Formula	Symmetry	Theory	Remark	Alloy formation enthalpy from the Pm parent compounds TaNbN2 and TaNbC2 [meV atom⁻¹]
Ta3Nb3C4N2	Pm, #6	PBE	doubtful: the cell and its end members may not have kept one structure	-18.14